crystal & symmetry & theory & result \\
\hline
V2Pd8Sb & C2/m & r2SCAN & Fermi-level density of states 0.64 per eV per atom \\
Cu1 Y1 Zn6 & R$\bar{3}$m, No. 166 & r2SCAN & C$_{abs}$/V of a small sphere in water (400–700 nm) 16 μm²/μm³; C$_{abs}$/V of a small sphere in water (700–1350 nm) 3.0 μm²/μm³ \\
KNaYF5 & C2/c & r2SCAN & electron effective mass in a direction tilted 16 degrees from the c axis 0.61 mₑ; effective electron mass in the b direction 0.64 mₑ; CB effective mass m$_e$* at 16° from the a* direction 0.66 mₑ \\
Fe3 Ni6 Zn1 & P2$_1$/m, No. 11 & r2SCAN & saturation magnetisation μ_0M_s 1.29 T; spin polarization ratio at the Fermi level -50 % \\
Cu1 Eu2 Pt3 Si4 & P$\bar{4}$m2, No. 115 & r2SCAN & plasma energy ħω_p 3.06 eV; root-mean-square Fermi velocity 3.31 ×10⁵ m/s; ρλ 18.8 ×10⁻¹⁶ Ω m²; ħω_p,min 2.14 eV; largest principal plasma frequency 3.43 eV; ρλ along the most favorable axis 15.7 ×10⁻¹⁶ Ω m² \\
Ca1 Ga1 Sr2 & P4/mmm, No. 123 & r2SCAN & imaginary dielectric function ε$_2$ (interband only) at 3 eV 3.7; imaginary dielectric function ε$_2$ (interband only) at 5 eV 2.8 \\
alpha-LiBi & - & r2SCAN & shortest Li–Bi distance 3.19 Å \\
K$_3$Rh(C$_2$O$_4$)$_2$Cl$_2$·4H$_2$O & C2/m, No. 12 & r2SCAN & unsigned quadrupole coupling constant (QCC) of Cl 32.5 MHz; maximum chlorine nuclear quadrupole resonance (NQR) frequency 16.3 MHz \\
Sr2Ir2In & C2/c & r2SCAN & NN Ir–Ir separation 2.48 Å; shortest Ir–In distance 2.75 Å; shortest Sr–Ir distance 3.13 Å \\
Cu1 La2 Pt3 Sb4 & P$\bar{4}$m2, No. 115 & r2SCAN & lightness (L*) 77; CIELAB a* -3; CIE b* 1; metric chroma C*$_{ab}$ 3 \\
Nb5 Ru2 V1 & I4/mmm, No. 139 & r2SCAN & 450 nm reflectance 61 %; 550 nm reflectance 68 %; 633 nm reflectance 67 %; 650 nm reflectance 68 % \\
Cl6 Na2 Tl1 U1 & R3, No. 146 & r²SCAN+U & theoretical bandgap energy 2.50 eV \\